Simulation summary

amorphous form of InGaZnO4, O atom (bonded to 1 In, 1 Ga and 2 Zn; 2.89 Å from the defect) at interstitial H (charge -1; as a hydroxyl; nearest metals Ga at 2.4 Å, Ga at 2.5 Å, Ga at 2.7 Å, In at 2.8 Å and Ga at 2.9 Å)
functional: HSE06 on r²SCAN geometries
remark: such values missed their lab check; a learned potential made the glass; it may ionize in a larger cell; metals trap two of the electrons, and in HSE06 such forms are almost never as stable as charge +1
¹⁷O quadrupolar coupling constant C_Q: -2.95 MHz

amorphous In-Ga-Zn oxide (In:Ga:Zn = 1:1:2), O atom (bonded to 1 In and 2 Zn; 3.68 Å from the defect) at an O vacancy (charge +2; the missing O was bonded to 1 Ga and 2 Zn; nearest metals Zn at 2.4 Å, Zn at 2.5 Å, Ga at 3.0 Å, Zn at 3.6 Å and Zn at 3.6 Å)
functional: LAK on r²SCAN geometries
remark: such values missed their lab check; a learned potential made the glass
¹⁷O quadrupolar coupling constant C_Q: 2.41 MHz

amorphous In-Ga-Zn-O (In:Ga:Zn = 4:2:3), O atom (bonded to 3 In; to 4 In without the defect; 2.87 Å from the defect) at an O vacancy (charge +2; the missing O was bonded to 2 In and 2 Zn; nearest metals In at 2.2 Å, Zn at 2.3 Å, Zn at 2.4 Å, In at 2.5 Å and In at 3.4 Å)
functional: LAK on r²SCAN geometries
remark: such values missed their lab check; a learned potential made the glass
¹⁷O quadrupolar coupling constant C_Q: 3.74 MHz

indium gallium oxide (amorphous, 1 In per 1 Ga), O atom (bonded to 3 In; to 3 In and 1 Ga without the defect; 3.84 Å from the defect) at an O vacancy (charge +2; the missing O was bonded to 3 In; nearest metals In at 1.9 Å, In at 2.3 Å, In at 2.4 Å, In at 3.1 Å and Ga at 3.2 Å)
functional: r2SCAN meta-GGA
remark: such values missed their lab check; a learned potential made the glass
¹⁷O quadrupolar coupling constant C_Q: 4.39 MHz
electric field gradient asymmetry parameter: 0.24

amorphous form of In2O3, O atom (bonded to 3 In; to 4 In without the defect; 1.48 Å from the defect) at an O vacancy (charge +2; the missing O was bonded to 4 In; nearest metals In at 2.2 Å, In at 2.3 Å, In at 2.3 Å, In at 2.7 Å and In at 3.6 Å)
functional: HSE06 on r²SCAN geometries
remark: such values missed their lab check; a learned potential made the glass; includes a lasting rearrangement of the glass
¹⁷O quadrupolar coupling constant C_Q: 3.66 MHz

amorphous In-Zn oxide (In:Zn = 2:1), O atom (of a hydroxyl; neighbours In at 2.21 Å (which has 6 O), In at 2.28 Å (6 O); H at 0.967 Å; 0.97 Å from the defect) at an O vacancy holding two H (charge +2; as one H on metal and a hydroxyl; the missing O was bonded to 2 In and 2 Zn; nearest metals In at 2.0 Å, Zn at 2.1 Å, In at 2.7 Å, Zn at 3.3 Å and Zn at 3.4 Å)
functional: r2SCAN meta-GGA
remark: such values missed their lab check; a learned potential made the glass
¹⁷O quadrupolar coupling constant C_Q: -6.31 MHz
electric field gradient asymmetry parameter: 0.36

amorphous In-Ga-Zn-O (In:Ga:Zn = 1:3:2), O atom (bonded to 2 In and 2 Ga; 3.89 Å from the defect) at an O vacancy (charge 0; the missing O was bonded to 2 In, 1 Ga and 1 Zn; nearest metals In at 1.8 Å, In at 1.9 Å, Ga at 2.2 Å, Zn at 2.5 Å and Ga at 3.6 Å)
functional: HSE06 on r²SCAN geometries
remark: such values missed their lab check; a learned potential made the glass
¹⁷O quadrupolar coupling constant C_Q: 2.00 MHz

amorphous In-Ga-Zn oxide (In:Ga:Zn = 2:1:1), O atom (bonded to 3 In; 2.78 Å from the defect) at an O vacancy (charge 0; the missing O was bonded to 3 In and 1 Zn; nearest metals Zn at 1.7 Å, In at 2.1 Å, In at 2.1 Å, In at 2.6 Å and In at 3.5 Å)
functional: r2SCAN meta-GGA
remark: such values missed their lab check; a learned potential made the glass
¹⁷O quadrupolar coupling constant C_Q: 6.15 MHz
electric field gradient asymmetry parameter: 0.41

gallium zinc oxide (amorphous, 1 Ga per 5 Zn), O atom (bonded to 4 Zn; to 5 Zn without the defect; 2.97 Å from the defect) at an O vacancy (charge 0; the missing O was bonded to 4 Zn; nearest metals Zn at 1.5 Å, Zn at 1.7 Å, Zn at 2.0 Å, Zn at 2.1 Å and Zn at 2.8 Å)
functional: LAK on r²SCAN geometries
remark: such values missed their lab check; a learned potential made the glass
¹⁷O quadrupolar coupling constant C_Q: -2.29 MHz

amorphous In-Ga-Zn-O (In:Ga:Zn = 3:1:1), O atom (bonded to 2 In and 2 Zn; to 2 In and 1 Zn without the defect; 2.55 Å from the defect) at an O vacancy holding one H (charge +1; as H on metal; the missing O was bonded to 1 In and 3 Zn; nearest metals Zn at 2.0 Å, Zn at 2.1 Å, Zn at 2.4 Å, In at 2.5 Å and In at 3.0 Å)
functional: HSE06 on r²SCAN geometries
remark: such values missed their lab check; a learned potential made the glass; the sign means little, as η is near 1
¹⁷O quadrupolar coupling constant C_Q: 4.19 MHz

gallium zinc oxide (amorphous, 5 Ga per 1 Zn), O atom (bonded to 3 Ga and 1 Zn at 1.92 to 2.03 Å), pristine structure from quench run 1
functional: r2SCAN meta-GGA
remark: such values missed their lab check; a learned potential made the glass
¹⁷O quadrupolar coupling constant C_Q: 1.62 MHz
electric field gradient asymmetry parameter: 0.55

amorphous In-Ga-Zn oxide (In:Ga:Zn = 2:1:2), O atom (bonded to 3 In and 1 Zn; 2.66 Å from the defect) at an O vacancy (charge 0; the missing O was bonded to 3 In and 1 Ga; nearest metals Ga at 1.6 Å, In at 1.9 Å, In at 2.4 Å, In at 2.4 Å and Ga at 3.5 Å)
functional: LAK on r²SCAN geometries
remark: such values missed their lab check; a learned potential made the glass
¹⁷O quadrupolar coupling constant C_Q: -1.80 MHz

amorphous In-Ga oxide (In:Ga = 1:2), O atom (bonded to 2 In and 2 Ga at 1.82 to 2.62 Å), defect-free, quenched sample 2
functional: LAK on r²SCAN geometries
remark: such values missed their lab check; a learned potential made the glass; the sign means little, as η is near 1
¹⁷O quadrupolar coupling constant C_Q: -3.27 MHz

amorphous In-Ga-Zn-O (In:Ga:Zn = 4:1:1), O atom (bonded to 2 In and 2 Ga; 3.64 Å from the defect) at interstitial H (charge -1; as H on metal; nearest metals Zn at 1.6 Å, In at 1.8 Å, In at 3.0 Å, Ga at 3.2 Å and In at 3.2 Å)
functional: LAK on r²SCAN geometries
remark: such values missed their lab check; a learned potential made the glass; usually not the lowest form at this charge
¹⁷O quadrupolar coupling constant C_Q: -2.37 MHz

amorphous In-Ga-Zn-O (In:Ga:Zn = 2:2:1), O atom (bonded to 2 In and 1 Ga at 1.81 to 2.09 Å), pristine structure from quench run 2
functional: HSE06 on r²SCAN geometries
remark: such values missed their lab check; a learned potential made the glass
¹⁷O quadrupolar coupling constant C_Q: 5.50 MHz

amorphous In-Ga-Zn oxide (In:Ga:Zn = 1:3:6), O atom (bonded to 1 In and 2 Zn; 3.46 Å from the defect) at an O vacancy (charge 0; the missing O was bonded to 2 In, 1 Ga and 1 Zn; nearest metals Zn at 1.8 Å, In at 1.8 Å, Ga at 2.3 Å, In at 2.6 Å and Zn at 3.3 Å)
functional: LAK on r²SCAN geometries
remark: such values missed their lab check; a learned potential made the glass; it may ionize in a larger cell; the sign means little, as η is near 1
¹⁷O quadrupolar coupling constant C_Q: -4.73 MHz

amorphous In-Ga-Zn-O (In:Ga:Zn = 3:1:2), O atom (bonded to 2 In and 1 Ga; 3.80 Å from the defect) at an O vacancy holding one H (charge -1; as H on metal; the missing O was bonded to 2 In and 2 Zn; nearest metals In at 1.3 Å, In at 1.7 Å, In at 2.8 Å, Zn at 3.8 Å and Ga at 3.8 Å)
functional: HSE06 on r²SCAN geometries
remark: such values missed their lab check; a learned potential made the glass; metals trap two of the electrons, and in HSE06 such forms are almost never as stable as charge +1
¹⁷O quadrupolar coupling constant C_Q: 5.01 MHz

amorphous In-Zn oxide (In:Zn = 5:1), O atom (bonded to 4 In; 3.51 Å from the defect) at an O vacancy (charge +2; the missing O was bonded to 4 In; nearest metals In at 2.1 Å, In at 2.2 Å, In at 2.4 Å, In at 2.8 Å and In at 3.6 Å)
functional: HSE06 on r²SCAN geometries
remark: such values missed their lab check; a learned potential made the glass
¹⁷O quadrupolar coupling constant C_Q: 2.57 MHz

amorphous In-Ga-Zn-O (In:Ga:Zn = 1:1:4), O atom (bonded to 1 In and 3 Zn; 3.63 Å from the defect) at interstitial H (charge -1; as H on metal; nearest metals Ga at 1.5 Å, In at 2.3 Å, Zn at 2.5 Å, Zn at 2.5 Å and Zn at 3.1 Å)
functional: HSE06 on r²SCAN geometries
remark: such values missed their lab check; a learned potential made the glass; usually not the lowest form at this charge; includes a lasting rearrangement of the glass
¹⁷O quadrupolar coupling constant C_Q: -1.29 MHz

amorphous In-Ga-Zn oxide (In:Ga:Zn = 10:1:1), O atom (bonded to 2 In and 1 Ga; 3.25 Å from the defect) at interstitial H (charge +1; as a hydroxyl; nearest metals In at 2.5 Å, In at 2.7 Å, Zn at 2.7 Å, In at 2.9 Å and In at 3.1 Å)
functional: r2SCAN meta-GGA
remark: such values missed their lab check; a learned potential made the glass
¹⁷O quadrupolar coupling constant C_Q: 4.77 MHz
electric field gradient asymmetry parameter: 0.65